Computed values

Q: What does ωB97M-V//ωB97X-D3(BJ) give for the gas-phase reaction e + Mo(C6H6) → C6H6⁺ + Mo + 2e (remark: not checked against measurements)?
A: The thermochemical reaction threshold ΔE(0 K) is 10.26 eV.

Task: estimate the B2GP-PLYP-D3(BJ)//ωB97X-D3(BJ) result for the process SiF3(NiPr2)(g) + e⁻ → SiF2(NiPr2)(g) + F⁺(g) + 2e⁻ (remark: not checked against measurements).
Answer: thermochemical reaction threshold ΔE(0 K) 24.32 eV

Task: estimate the ωB97M-V//ωB97X-D3(BJ) result for the gas-phase dissociative electron attachment e⁻ + RuOCl3 → RuOCl2 + Cl⁻ (remark: not checked against measurements; a ground state's spin is unsure).
Answer: thermochemical reaction threshold ΔE(0 K) -1.44 eV

Q: What does PBE0-D3(BJ)//ωB97X-D3(BJ) give for the loss of F⁻ from IF2 on gas-phase electron attachment to leave neutral IF (remark: not checked against measurements)?
A: The thermochemical reaction threshold ΔE(0 K) is -1.08 eV.

Task: estimate the PBE0-D3(BJ)//ωB97X-D3(BJ) result for the gas-phase dissociative electron attachment e⁻ + SnH3(NCO) → SnH3⁻ + NCO (remark: not checked against measurements).
Answer: thermochemical reaction threshold ΔE(0 K) 2.00 eV

Q: What does ωB97M-V//ωB97X-D3(BJ) give for the gas-phase dissociative electron attachment e⁻ + NbO(OMe)2 → NbO(OMe)⁻ + OCH3 (remark: not checked against measurements; a ground state's spin is unsure)?
A: The thermochemical reaction threshold ΔE(0 K) is 3.79 eV.

Task: estimate the B2GP-PLYP-D3(BJ)//ωB97X-D3(BJ) result for the gas-phase dissociative electron attachment e⁻ + Mg(NHMe)2 → Mg(NHMe) + NHMe⁻ (remark: not checked against measurements).
Answer: thermochemical reaction threshold ΔE(0 K) 2.77 eV

Q: What does B2GP-PLYP-D3(BJ)//ωB97X-D3(BJ) give for the gas-phase dissociative ionization e⁻ + GeMeI2 → GeI2 + CH3⁺ + 2 e⁻ (remark: not checked against measurements)?
A: The thermochemical reaction threshold ΔE(0 K) is 11.17 eV.